Crystal & Symmetry & Method & Result \\
\hline
Be2TeSe & I-42d & DFT (r2SCAN) & ρ$_{calc}$ 4.71 g cm⁻³; energy relative to competing phases 28 meV/atom; E$_{coh}$ per atom 3.77 eV atom⁻¹ \\
Nb5S4 & I4/m & DFT (r2SCAN) & ρ$_{calc}$ 6.33 g cm⁻³; energy relative to competing phases 12 meV/atom; E$_{coh}$ per atom 5.91 eV atom⁻¹; N(E$_{F}$) 0.53 per eV per atom \\